Calculated properties

ωB97M-V//ωB97X-D3(BJ) gives the gas-phase protolysis Hf(N(CH3)2)4 + CH3CH(CH3)OH → Hf(CH3CH(CH3)O)(N(CH3)2)3 + HN(CH3)2 a Eckart tunneling factor at the highest transition state (100 °C) of 1, a Eckart tunneling factor at the highest transition state (200 °C) of 1, a Eckart tunneling factor at the highest transition state (300 °C) of 1 and a Eckart tunneling factor at the highest transition state (400 °C) of 1.

r2SCAN gives Sc at the coincidence interface of Cu(111) with β-Si3N4(0001) (one solute atom per 0.50 nm², matched at 9:1 surface cells, rotated by 0°, Si3N4 strained by -0.3% and -0.3%) (remark: not checked against measurements; an idealized interface, with no sites tried inside the Si3N4; the conductor would break within itself first; the fracture surfaces are metastable; includes a transfer of charge that parted faces wouldn't have) a free-surface segregation energy from a substitutional site in bulk Cu (negative if bound) (solute on the Si3N4 fracture surface) of -2.62 eV.

r²SCAN+rVV10//rev-vdW-DF2 predicts that the surface reaction Cu(hfac)(cod)* -> Cu(cyclo[CH2CH2CHCHCH2CHCHCH])(hfac)* + H* over the Al-terminated (001) surface of θ-phase CuAl2 precovered with 3.8 C2H5 per nm² (1.83 nm² cell, cod: 1,5-cyclooctadiene, hfac: hexafluoroacetylacetonate) (remark: the same calculation in rev-vdW-DF2 missed its lab check on clean surfaces' barriers; the surface itself rearranges; the layer rearranges into a higher form than its reference, and a lower one may exist) has an energy of the transition state relative to the gas-phase reactant of -1.21 eV.

r2SCAN gives an O atom (bonded to 3 Ga; 2.67 Å from the defect) at an O vacancy (charge 0; the missing O was bonded to 2 Ga and 1 Zn; nearest metals Ga at 1.6 Å, Ga at 1.7 Å, Zn at 2.6 Å, Ga at 3.0 Å and Ga at 3.3 Å) in amorphous Ga-Zn oxide (Ga:Zn = 5:1) (remark: such values missed their lab check; a learned potential made the glass) a quadrupole coupling C_Q of ¹⁷O of 4.75 MHz and a field-gradient asymmetry η of 0.57.

RPBE gives a single Rh adatom on two layers of pseudomorphic Rh on Cu(111) (remark: not checked against measurements; the adatom is partly embedded, or the surface buckles under it; probably depends on the cell's size; the added element's arrangement is assumed) a hopping diffusion barrier in the easiest direction of 0.117 eV and a hopping diffusion barrier in the second easiest direction of 0.117 eV.

r2SCAN predicts that P transport along the coincidence interface of Rh(111) with β-Si3N4(0001) (25:3 lattice match, 30° rotation, strains of 2% and 2% in Si3N4) (remark: this method missed its lab check; an idealized interface) has an activation energy including any defect formation (along [-101]) of 2.06 eV, an activation energy including any defect formation (along [1-21]) of 2.06 eV, an activation energy in the easiest direction minus the bulk's of -0.01 eV and an activation energy in the easiest direction minus the bulk's, plus the segregation energy of -1.89 eV.

r²SCAN+rVV10//rev-vdW-DF2 gives the reaction (CH3)2NNH2* → CH3N(CH2)NH2* + H* on Rh(111) precovered with 1.3 hfac per nm² (1.57 nm² cell, hfac: hexafluoroacetylacetonate) (remark: the same calculation in rev-vdW-DF2 missed its lab check on clean surfaces' barriers; any barrier to entering the layer is left out; the slab's lower magnetic state isn't used) an energy of the transition state relative to the gas-phase reactant of -1.81 eV.

r²SCAN+rVV10 predicts that the reaction Cu(CH3CN)* + Cl* → Cu vacancy + CuCl(CH3CN)(g) at a top Cu atom (originally bonded to 3 Cl) on CuCl(110) facet (in-plane supercell area: 1.60 nm2) (remark: not checked against measurements; the whole slab distorted, so it may not be the real surface) has a desorption energy of the etch product of 1.83 eV.

r²SCAN ΔSCF on HSE06 geometries predicts that an O atom (bonded to 2 Si at 1.62 to 1.68 Å with an angle of 161°; 3.4 Å from the defect's centre; 1.8 Å into the amorphous SiO2 from the interface) at a Ge dangling bond (backed by two Ge and one Si) (charge -1; 0.1 Å into the Si0.25Ge0.75 from the interface) in a stack of SiO2 on relaxed Si0.25Ge0.75(001) (remark: atoms' shifts narrowly missed their lab check; one small model of the interface; the alloy is an ordered stand-in) has a core-level O 1s binding-energy shift (relative to the same atom without the defect) of -0.72 eV.

r²SCAN+rVV10//rev-vdW-DF2 predicts that SiCl4 adsorbed on Si-terminated PtSi(011) (axes b < a < c) precovered with 10.1 Pt per nm² (1.58 nm² cell) (remark: the same calculation in rev-vdW-DF2 missed its lab check on clean surfaces) has an adsorption energy (negative if bound) of -0.81 eV.

r²SCAN on r²SCAN+rVV10 geometries predicts that one H2 molecule in amorphous LaAlO3 (at one cell's bottleneck, in a ring of 2 Al, 2 La and 4 O atoms, centred 1.79 Å from the nearest atom of the undisturbed glass, closest contact H to O 1.81 Å) (remark: not checked against measurements; a learned potential made the glass; for the intact gas, which may also react with the glass) has a barrier to permeation (highest point of the easiest path through the glass, relative to the free gas) of 1.29 eV and a barrier to diffusion (highest point of the easiest path through the glass, relative to the lowest site) of 1.24 eV.

RPBE//rev-vdW-DF2 predicts that the reaction N2H4* → NH2NH* + H* on Ir(111) precovered with 7.8 CO per nm² (1.03 nm² cell) (remark: not checked against measurements; the layer rearranges into a higher form than its reference, and a lower one may exist) has a reaction energy (each species adsorbed separately) of -0.01 eV.

CCSD(T)//ωB97X-D3(BJ) predicts that the gas-phase ion-pair formation e⁻ + Mo(acac) → Mo⁺ + acac⁻ + e⁻ (acac: acetylacetonato) (remark: not checked against measurements; a ground state's spin is unsure) has a thermochemical threshold energy at 0 K of 7.48 eV.

r²SCAN + harmonic transition-state theory predicts that interstitial helium (He_i) diffusion in CoSi [P213, No. 198] (remark: not checked against measurements; most of the impurity would be trapped at vacancies, so a measured diffusivity would be lower) has a log10 of the diffusivity in m²/s (100 °C) of -10.7, a log10 of the diffusivity in m²/s (400 °C) of -9.1, a log10 of the diffusivity in m²/s (800 °C) of -8.4, an activation energy of diffusion (Arrhenius slope at 400 °C) of 0.26 eV and a log10 of the diffusion prefactor D0 in m²/s (400 °C) of -7.2.

r2SCAN gives an O atom (bonded to 2 In and 1 Zn; 3.43 Å from the defect) at an O vacancy (charge +2; the missing O was bonded to 4 Zn; nearest metals Zn at 2.5 Å, Zn at 2.6 Å, Zn at 2.6 Å, Zn at 2.9 Å and Zn at 3.0 Å) in amorphous indium gallium zinc oxide with an atomic ratio of In:Ga:Zn = 5:1:6 (remark: such values missed their lab check; a learned potential made the glass) a quadrupole coupling C_Q of ¹⁷O of 4.54 MHz and a field-gradient asymmetry η of 0.78.

PBEsol on HSE06 geometries gives La on Zr's site next to interstitial H in monoclinic ZrO2 [P21/c] (charge -1, spin 1/2, about C1 symmetry, nucleus: Zr with 7 O at 2.09 to 2.27 Å, 3.32 Å from the atom with the most spin) (remark: this charge is never the stable one) a net spin on the atom (in its Voronoi cell) of 0.126 electrons.